Computed values

diffusion of the Cu self-interstitial along the coincidence interface of Al-terminated θ-CuAl2(001) with Ta-terminated WC-type TaN(0001) (matched at 3:15 surface cells, rotated by 15°, TaN strained by 0.1% and -3.7%) was studied in r2SCAN meta-GGA (remark: this method missed its lab check; an idealized interface), where its defect formation energy at the boundary minus that of the same defect in bulk CuAl2 equals -1.45 eV.
Within r2SCAN meta-GGA, diffusion of the pair of substitutional S and a vacancy on Al sites along the coincidence interface of Al-terminated θ-CuAl2(001) with TiN(001) (1:4 supercell match, relative rotation 0°, with the strain (0.3% and 0.3%) applied to TiN) (remark: this method missed its lab check; an idealized interface) is found to have a defect formation energy at the boundary minus that of the same defect in bulk CuAl2 of -0.80 eV.